WC gives Cd2ZnHgTe4 (Cm) a mean electron mass of 0.03 electron masses.

vdW-DF-C09 predicts that HfZrCl8 (P2) (remark: doubtful) has a mean electron mass of 5.74 electron masses.

PBE+D3(BJ) gives BiSbN2F2 (C2/c) a mean electron mass of 0.90 electron masses.

PBE+D3(BJ) predicts that a sheet of CdCl2 (P-4m2) (2-layer) has a mean electron mass of 0.46 electron masses.

r2SCAN gives ZrTiCo2Sb2 (P-4m2) a mean electron mass of 1.83 electron masses.

PBE gives In3AlGa2N6 (C2/m) (remark: doubtful) a mean electron mass of 0.27 electron masses.

PBE gives HfZr2TiO8 (Amm2) (remark: doubtful) a mean electron mass of 2.61 electron masses.

optB88-vdW gives Cd2AsPSe6 (R3) a mean electron mass of 0.17 electron masses.